First-principles data

α-cristobalite SiO2 (101) with silanol number αOH = 4.9 nm⁻² (single silanols), C atom (in C13H17HfO4; bonded to 3 C and Hf) of the adsorbed product of the step O-Hf(MeCp)2(OMe)* + O3 → O-Hf(MeCp)(OMe)(MeCpO3)* (earlier: Hf(MeCp)2Me(OMe) binds at O-H and loses Me as CH4), coverage 0.61 per nm² by r2SCAN+rVV10 (remark: the product may have lower forms) -> shortest bond length C-C 1.42 Å, longest bond length C-C 1.49 Å, bond length C-Hf 2.52 Å, height above the adsorbate-free surface's top heavy atom 2.3 Å
InGaZnO4 in the amorphous state, In atom (bonded to 5 O; to 6 O without the defect; 2.10 Å from the defect) at an O vacancy (charge +2; the missing O was bonded to 3 In and 1 Zn; nearest metals In at 2.1 Å, Zn at 2.2 Å, In at 2.4 Å, In at 2.9 Å and Ga at 3.0 Å) by LAK on r2SCAN geometries (remark: such values missed their lab check, which had only other elements; a learned potential made the glass) -> quadrupole coupling C_Q of ¹¹⁵In 128 MHz
MoO(OH)Br2(ads) → MoOBr2(ads) + OH(ads) on Mo3Si(110) with Si termination by harmonic transition-state theory on optB88-vdW//rev-vdW-DF2 (remark: the same calculation in rev-vdW-DF2 missed its lab check on barriers) -> log10 of the forward rate constant in s⁻¹ (200 °C) 9.8, log10 of the forward rate constant in s⁻¹ (300 °C) 10.4, log10 of the forward rate constant in s⁻¹ (400 °C) 10.8, log10 of the backward rate constant in s⁻¹ (300 °C, per site at unit coverages) 8.7
molybdenum in Im-3m, vacancy-trapped argon, Ar next to 14 Mo by r²SCAN (remark: rough, from a coarse k-mesh) -> relaxation volume 3.5 Å³
β-Ga2O3(010), hydroxylated, terminal OH 5.8 nm⁻², bridging OH 5.8 nm⁻², reaction O-H* + Sn(tBu)(NMe2)3 → O-Sn(tBu)(NMe2)2* + HNMe2 (first ligand exchange), 1.37 nm² cell by ωB97M-V//r2SCAN+rVV10 (remark: not checked against measurements) -> adsorption energy before reaction (negative if bound) -1.37 eV, reaction energy (from the separated reactants to the separated products, at the best site found) -1.50 eV
(0001)-oriented β-Si3N4 with 6.0 NH2 and 6.0 NH surface species per nm², band of the antisymmetric Mo-C stretch of C bonded to Mo and O (mixed with the skeletal bend at C bonded to Mo and O; 2 modes per cell) at the reacting site after the step Mo(CO)6 → Mo(CO)5* + CO, 1.5 nm² cell by r2SCAN+rVV10 (remark: such values missed their lab check in r2SCAN+rVV10; the product may have lower forms) -> harmonic wavenumber (intensity-weighted mean) 411 cm-1, harmonic wavenumber with D in place of H 411 cm-1
single gas-phase pair of neutral Ge and Bi atoms, lowest electronic state found, head-on collision, by centre-of-mass energy by scalar-relativistic r2SCAN (remark: not checked against measurements) -> distance of closest approach (at 300 eV) 0.940 Å, distance of closest approach (at 1000 eV) 0.697 Å, distance of closest approach (at 3000 eV) 0.510 Å
amorphous mixed oxide of indium, gallium and zinc in the atomic proportions 3:1:1, O atom (neighbours Zn at 1.92 Å (which has 4 O), Zn at 1.94 Å (4 O), Zn at 1.96 Å (4 O), In at 2.17 Å (6 O); 2.98 Å from the defect) at an O vacancy (charge 0; the missing O was bonded to 2 In and 2 Zn; nearest metals In at 1.7 Å, Zn at 2.1 Å, In at 2.2 Å, Zn at 2.6 Å and Ga at 3.2 Å) by r2SCAN ΔSCF (remark: not checked against measurements; a learned potential made the glass) -> core-level O 1s binding-energy shift (relative to its element's mean in the defect-free film) 0.17 eV
an isolated pair of neutral Cl and Y atoms, lowest electronic state found, head-on collision, by centre-of-mass energy by scalar-relativistic ωB97M-V (remark: not checked against measurements) -> distance of closest approach (at 1000 eV) 0.538 Å, distance of closest approach (at 3000 eV) 0.3655 Å
Si2Br6(g) + e⁻ → SiBr3⁻(g) + SiBr3(g), parent molecule: hexabromodisilane by B2GP-PLYP-D3(BJ)//ωB97X-D3(BJ) (remark: not checked against measurements) -> thermochemical threshold energy at 0 K 0.12 eV
Si0.5Ge0.5(100)-(2×1):H (1 H per dimer atom), Ge2H6 adsorbed, 1.22 nm² cell, gas at 10 Pa by transition-state theory on rev-vdW-DF2//r2SCAN+rVV10 (remark: not checked against measurements; one random arrangement of the alloy) -> log10 of the equilibrium fractional coverage by the intact molecule, ignoring reactions (250 °C) -9.3
Si vacancy near the Si4O5N2/Si(001) interface, 3.3 Å into the Si from interface 2, at a site bonded to 4 Si by HSE (remark: one site in one model) -> net spin moment (charge state -1) 1 μB, shortest distance across the vacancy, Si-Si (charge state -1) 2.84 Å, largest Hirshfeld spin of one atom, on Si (charge state -1) 0.55 μB
tantalum(IV) carbide in Fm-3m, Ag diffusion by exchange with a vacancy, on Ta's site, paired with a vacancy of Ta by optB86b-vdW on r2SCAN geometries (remark: not checked against measurements; activation energies built on it missed their lab check) -> migration barrier (in all three dimensions) 4.51 eV, top of the highest hop in which the guest moves (above the lowest guest-vacancy pair) 0.67 eV
Co/Si-terminated CoSi2(110) with adsorbed CHCHCH by rev-vdW-DF2 -> net Bader charge on the adsorbate -1.57 e, work function change on adsorption (one adsorbate per 1.21 nm²) -0.38 eV, highest harmonic wavenumber of the adsorbate 3054 cm-1
vacuum-separated HfO2 (112) slab containing 8 cation planes and constructed from the tetragonal structure (space group P42/nmc), indexed on a 3.6 × 3.6 × 5.2 Å cell, at +3% biaxial strain, bare by HSE06 on r2SCAN+rVV10 geometries (remark: not checked against measurements; the film left that phase as it relaxed, and what it became depends on the search) -> excess energy per surface area (mean of both faces, relative to the equally strained crystal) 1.049 J/m², energy relative to the bulk monoclinic (P21/c) phase without strain 511.4 meV per cation, magnitude of the difference between its faces' vacuum levels 0.00 eV
gas-phase reaction MoOCl4 + SiF(OSiH3)3 → Mo(OSi(OSiH3)3)Cl4F, second reactant: a molecular model of a fluoride; surface modeled: silica by transition-state theory with Eckart tunneling on ωB97M-V//ωB97X-D3(BJ) (remark: not checked against measurements) -> log10 of the reaction probability per collision (100 °C, high-pressure limit) -25.1, log10 of the reaction probability per collision (200 °C, high-pressure limit) -21.3, log10 of the reaction probability per collision (300 °C, high-pressure limit) -18.8, log10 of the reaction probability per collision (400 °C, high-pressure limit) -17.0